Computed values

Pb6CdSe7 (I4/mmm, no. 139) | PBEsol | formation energy: -0.52 eV/atom
ZnPb4S4Se (R3m, no. 160) | PBEsol | formation energy: -0.50 eV/atom
CeV2 (P6/mmm) | LDA | formation energy: 0.58 eV/atom
FeCo3Ni2 (Cmmm, no. 65) | LDA (remark: doubtful: it includes the strain energy of another functional's geometry) | formation energy: 0.04 eV/atom